Computed values

(OH + H)/Si(100)-(2×1) with one pair on every dimer and all pairs oriented alike along the row, band of the C-H stretch of CH2 bonded to C and N (the higher in wavenumber of 2 such; one mode per cell) at the reacting site after the step O-H* + Hf(NEtMe)4 → O-Hf(NEtMe)3* + HNEtMe, slab model with a cell area of 1.2 nm² | rev-vdW-DF2 (remark: the product may have lower forms) | mean internuclear distance r of the bonds taking part in the stretch 1.107 angstrom
Mo(110) (clean surface), O atom (in C5MoO5; bonded to C, and to Mo of the surface) of the adsorbed product of the step Mo(CO)6 → Mo(CO)5* + CO*, at a coverage of 0.89/nm² | PBEsol ΔSCF on r²SCAN+rVV10 geometries (remark: its lab check passed, but had no case like this; the product may have lower forms) | O 1s core-level binding energy relative to EF (calibrated against one experimental peak) 530.93 eV